First-principles data

| crystal | system | functional | remark | result |
|---|---|---|---|---|
| TiN(100) (clean surface) | Xe atom (bonded to Ti of the surface) of reacted XeF2 (split into Xe (on Ti) and 2 × F (on Ti)), surface coverage 0.86 nm⁻² | r²SCAN on r²SCAN+rVV10 geometries | other products may be lower; the hole is probably overscreened in this small cell | Bader charge of Xe (with the core hole, counting its charge) 0.83 e; adsorbate's gain of Bader electrons with the core hole (which overstates the charge transfer) 0.29 |
| hydrogen-free silicon oxycarbide glass with 9 atomic percent carbon (simulated as Si₄₂C₁₀O₆₄) | one Xe atom, transition-state structure in the ring of 7 Si and 7 O forming one cell's limiting constriction, whose centre lies 2.31 Å from the nearest atom of the undistorted network, shortest contact 2.70 Å from guest Xe to host O | r²SCAN+rVV10 | the glass is a bond-switching model | Bader charge of Xe 0.07 e; largest displacement of an atom of the glass 0.50 Å; strain energy of the glass 1.03 eV |
| Si₄₀C₄₄H₆₀ model of a-SiC:H at 42 at% H | one Xe atom, at the saddle point, passing through a ring of 10 Si and 10 C at one cell's bottleneck, centered 1.31 Å from the nearest atom of the glass before gas insertion, closest approach Xe to H 2.27 Å | r²SCAN+rVV10 | the glass is a bond-switching model | Bader charge of Xe 0.05 e; largest displacement of an atom of the glass 1.82 Å; strain energy of the glass 2.35 eV |
| low-density SiO₂ glass | one Xe atom, transition-state structure in the ring of 8 Si and 8 O forming one cell's limiting constriction, whose centre lies 2.7 Å from the nearest atom of the undistorted network, shortest contact 3.03 Å from guest Xe to host O | r²SCAN+rVV10 | the glass is a bond-switching model | Bader charge of Xe 0.04 e; largest displacement of an atom of the glass 0.33 Å; strain energy of the glass 0.23 eV |